According to RPBE, W diffusion along the Σ3 (112)[1-10] symmetric tilt grain boundary in fcc Ir (remark: the same calculation in r2SCAN missed its lab check) has an E_segr vs the solute in its ground-state site in bulk Ir (<0 = bound) of -0.05 eV.